First-principles data

crystal  case  functional  remark  result
N replacing O near the interface of an amorphous Al2O3 layer on amorphous InGaZnO4  2.5 Å from interface 1 on the amorphous InGaZnO4 side  r2SCAN meta-GGA  one site in one model; a metastable level in HSE06; the glass itself may hold the carrier; includes a wider rearrangement of the stack; the same calculation in HSE06 missed its lab check  (+1/0) charge transition level above the VBM of amorphous InGaZnO4 0.96 eV
Al on Ga's site with added F near the interface of amorphous SiO2 on amorphous InGaZnO4 (model 2)  6.4 Å into the amorphous InGaZnO4 from interface 1  TASK  one site in one model; one charge is only metastable; includes a wider rearrangement of the stack; an unsure charge correction; its depth differs with its charge; the same calculation in HSE06 missed its lab check  (+3/+2) charge transition level above the VBM of amorphous InGaZnO4 -1.08 eV